Computed values

a-InGaZnO4 at a low density of 5.53 g/cm³, Zn atom (bonded to 5 O; 3.47 Å from the defect) at interstitial H (charge -1; as H on metal; nearest metals Zn at 1.8 Å, In at 1.9 Å, Zn at 2.5 Å, Ga at 2.8 Å and In at 3.1 Å) by LAK on r²SCAN geometries (remark: such values missed their lab check; a learned potential made the glass; usually not the lowest form at this charge) → ⁶⁷Zn quadrupole coupling constant (C_Q) -14.9 MHz